DFT results

reaction between adsorbed Al(CH3CH(CH2)CH3)3Br and adsorbed ScBr2 that produces adsorbed Al(CH3CH(CH2)CH3)2Br and adsorbed Sc(CH3CH(CH2)CH3)Br2 on Al3Sc(111) terminated by aluminum and scandium by rev-vdW-DF2 (remark: the saddle is only one stage's, and another may be higher; DFT didn't follow the whole path) -> d(Al–C) at the transition state for the bond being cleaved 3.32 Å, d_TS(C-Sc), forming bond 2.27 Å, rigid-slab imaginary frequency at the first-order saddle point, given as a positive number 50 cm-1, net adsorbate charge at the transition state from Bader analysis -0.57 e, zero-point vibrational energy correction to the forward reaction barrier -0.01 eV